DFT results

When In2Ga2SbBi3 (Pm) is calculated with revTPSS (remark: doubtful: it includes the strain energy of another functional's geometry), the formation energy from the elements is 0.01 eV/atom.

We ran DFT-PBE on HfSnSi2O8 (I-4m2) ((001) in-plane biaxial strain of -3.6%, no out-of-plane cell relaxation) and found that its E_strained − E_unstrained is 44.27 meV/atom and its average in-plane stress (σ_xx + σ_yy)/2 (tensile > 0) is -19.39 GPa.

We ran DFT-PBEsol on CuAu-ordered InGaSb2 ((001) biaxial strain, ε = +2%) and found that its a is 4.552 Å, its unit-cell edge length c is 6.201 Å, its crystallographic density D_x is 5.531 g/cm³, its average distance from each atom to its closest neighbor is 2.726 Å, its shortest Sb–neighbor distance in the first coordination shell is 2.696 Å and its distance from antimony to the furthest atom in its first coordination sphere is 2.815 Å.

When aluminum antimonide (R-3m) is calculated with DFT-PBEsol, the electronic DOS in a window of about ±0.2 eV centered on the Fermi energy is 0.524 states/eV per atom and the average electron speed at the Fermi level is 13.46 10⁵ m/s.